compound	symmetry	case	functional	remark	defect formation enthalpy ΔH_f [eV]
cubic Li₂PtSb	F4̄3m	neutral platinum monovacancy, 32-atom supercell, referenced to the pure elements	DFT (PBE)	-	1.53
SiGe5N8	Pm	neutral Si-on-Ge antisite (site 4 of 5), 28-atom cell, from the pure elements	DFT (PBEsol)	-	-2.32
rhombohedral ordered InP₀.₅As₀.₅	R3m	neutral arsenic-on-indium antisite (next to 4 As), 32-atom supercell, referenced to the pure elements	DFT (PBEsol)	-	1.57
Mg3Zn4O7	R3m	neutral Mg vacancy (site 1 of 3), 42-atom cell, from the pure elements	vdW-DF-cx	doubtful: it includes the strain energy of another functional's geometry	8.78
cubic ordered Mg₀.₅Cd₀.₅Ag	Fm3̄m	neutral cadmium-on-silver antisite, 32-atom supercell, referenced to the pure elements	rev-vdW-DF2	doubtful: it includes the strain energy of another functional's geometry	0.26
RuO2	P42/mnm	neutral H interstitial, 24-atom cell, Ru-rich	optB88-vdW	doubtful: it includes the strain energy of another functional's geometry	0.15
rhombohedral Li₃Ga₂	R3̄m	neutral gallium monovacancy, 35-atom supercell, Ga-rich conditions	PET-OMAD-S (machine-learned potential)	-	1.23
Bi₃SbTe₆	-	neutral tellurium monovacancy (site 4 of 6) in a sheet, 20-atom supercell, referenced to the pure elements	PBEsol+D3(BJ)	doubtful: it includes the strain energy of another functional's geometry	2.07
monoclinic W₄Mo₂Ir₃Ag₃	Pm	neutral silver-on-iridium antisite (next to 2 Ag, 2 Ir, 4 Mo and 4 W), 24-atom supercell, referenced to the pure elements	PET-OMat-S (machine-learned potential)	-	1.94
trigonal HfWN₂	P3	neutral hafnium monovacancy (3-fold site), 36-atom supercell, referenced to the pure elements	DFT (PBE)	-	4.84
trigonal Ga₃Al₃P₅As	P3m1	neutral gallium monovacancy (site 3 of 3), 36-atom supercell, referenced to the pure elements	DFT (PBEsol)	doubtful	4.20
triclinic ordered Sb₂S₀.₅Te₂.₅	P1	neutral native antimony interstitial, 30-atom supercell, referenced to the pure elements	revPBE+D3(BJ)	doubtful: it includes the strain energy of another functional's geometry	1.43